Compound & Symmetry & System & Method & Average voltage V_ave on Li uptake [V] & Specific capacity Q at full Li insertion [mAh/g] \\
\hline
MoO(P2O7) & P1 & element: Li & r2SCAN+U & 4.28 & 92 \\
MnO8P2Sr & No. 147 & element: Li & r2SCAN+U & 3.82 & 155 \\
CuNi4O8 & No. 166 & element: Li & r2SCAN+U & 4.37 & 62 \\
CoF4 (cobalt(IV) fluoride) & No. 14 & element: Li & r2SCAN+U & 6.63 & 97 \\